Simulation summary

At the DFT (PBE) level, ordered Mg0.5Zn0.5Al2O4 [F-43m, cubic] shows a static dielectric constant of 9. At the DFT (LDA) level, ZnMg2O3 [P-3m1, trigonal] (under biaxial strain of +2.4% in the (0001) plane) shows a static dielectric constant of 15.